WC run on La5Cd2Sn [#140], biaxially strained by -3.6% in the (001) plane, cell otherwise fixed finished: average DOS within approximately ±0.4 eV of the Fermi level = 1.298 states/eV per atom